Simulation summary

r2SCAN meta-GGA predicts that the Ta5B6/GaP(001) interface has an interfacial energy of 1.40 J m-2.

r2SCAN meta-GGA gives the GdB6/4H-SiC(0001) interface an interfacial energy of 2.16 J m-2.

r2SCAN meta-GGA gives NbSn2 on Cd2SeTe(110) an interfacial energy of 0.78 J m-2.

r2SCAN meta-GGA predicts that LaRh2 on ZnO(0001) has an interfacial energy of -2.93 J m-2.

r2SCAN meta-GGA predicts that PdCoO2 on GaSb(110) has an interfacial energy of -1.71 J m-2.

r2SCAN meta-GGA gives the TaB2/InP(110) interface an interfacial energy of 1.22 J m-2.

r2SCAN meta-GGA predicts that the NbB2/3C-SiC(110) interface has an interfacial energy of 2.62 J m-2.

r2SCAN meta-GGA gives the TiGe2/6H-SiC(0001) interface an interfacial energy of 1.39 J m-2.

r2SCAN meta-GGA predicts that the RhSi/Si(111) interface, with As segregation has an interfacial energy of 0.93 J m-2.

r2SCAN meta-GGA gives the Hf5Ge3/Si(001) interface an interfacial energy of 0.66 J m-2.

r2SCAN meta-GGA predicts that the RhO2/H-terminated diamond(111) interface has an interfacial energy of 0.56 J m-2.

r2SCAN meta-GGA gives the Ba/InGaAs2(110) interface an interfacial energy of -2.57 J m-2.

r2SCAN meta-GGA predicts that ZrRh3 on 6H-SiC(0001) has an interfacial energy of 1.04 J m-2.

r2SCAN meta-GGA predicts that the YPb3/AlN(10-10) interface has an interfacial energy of 1.20 J m-2.

r2SCAN meta-GGA gives the Bi/BeTe(110) interface an interfacial energy of 0.64 J m-2.

r2SCAN meta-GGA predicts that the Au3Cu/AlGaAs2(110) interface has an interfacial energy of 0.64 J m-2.